Computed values

We ran WC on Ba5SnS6 [C2/m, no. 12] and found that its calculated E_gap is 1.93 eV. We ran HSE on Cs2SnBr3ClI2 [Fmm2] and found that its calculated E_gap is 1.85 eV. When tetragonal zircon bismuth vanadium tetraoxide [I41/amd, no. 141] (+3% uniaxial strain parallel to [001]) is calculated with r2SCAN50, the calculated E_gap is 6.59 eV. We ran HSEsol on L12 PtNi3 and found that its calculated E_gap is 0.00 eV.